Ca₅Pd₂₄Ag₃ [Cmm2], B interstitial defect by DFT (r2SCAN) → volume that one added B atom takes up 8.0 Å³, change of the cell's net moment with one B atom added 0.00 μB